{"compound": "ZrTe3", "space_group": "P21/m", "method": "the Boltzmann equation for a metal (on r2SCAN's electron-phonon coupling, with PBEsol's spin-orbit correction)", "electron λ_mfp (300 K, r2SCAN, any SOC correction applied) [nm]": 4.2, "r2SCAN electron-phonon resistivity at 300 K, SOC-corrected where applicable [μΩ-cm]": 131.62, "electrical resistivity of a square nanowire 8 nm wide at 300 K (r2SCAN, with any SOC correction) [μΩ-cm]": 79.1, "electron transport relaxation time τ_tr at 300 K (Drude model, r2SCAN, incl. any SOC correction) [fs]": 5.9, "ρ_max/ρ_min over crystal directions": 39.12, "electrical resistivity due to phonon scattering at 300 K along the least resistive direction [μΩ-cm]": 72.13}
{"compound": "tetragonal Hf₃Te₂ (hafnium telluride)", "space_group": "No. 139", "method": "the Boltzmann equation for a metal (on r2SCAN's electron-phonon coupling, with PBEsol's spin-orbit correction)", "electron λ_mfp (300 K, r2SCAN, any SOC correction applied) [nm]": 5.3, "r2SCAN electron-phonon resistivity at 300 K, SOC-corrected where applicable [μΩ-cm]": 63.81, "electrical resistivity of a square nanowire 8 nm wide at 300 K (r2SCAN, with any SOC correction) [μΩ-cm]": 62.7, "electron transport relaxation time τ_tr at 300 K (Drude model, r2SCAN, incl. any SOC correction) [fs]": 8.9, "ρ_max/ρ_min over crystal directions": 11.31, "electrical resistivity due to phonon scattering at 300 K along the least resistive direction [μΩ-cm]": 44.42}